r2SCAN run on TiCuAuAl (F-43m) finished: mean atoms-in-molecules (AIM) charge on Ti = 1.45 e, mean atoms-in-molecules (AIM) charge on Cu = -0.76 e, mean atoms-in-molecules (AIM) charge on Au = -2.20 e, mean atoms-in-molecules (AIM) charge on Al = 1.51 e
r2SCAN run on LaCuSi2 (Cmcm) finished: worst-axis ρ0λ = 45.2 ×10⁻¹⁶ Ω m²